First-principles data

Compound & Symmetry & Case & Functional & Result \\
\hline
ordered SnSe0.5Te0.5 & - & two-dimensional (2D) nanosheet, biaxial in-plane strain ε = +1.2% & r2SCAN-L & ionization potential 4.31 eV \\
HgPb3Se2Te2 & Cmmm & (010)-plane biaxial strain: -2.4% & r2SCAN & mean in-plane stress, positive in tension -3.610 GPa \\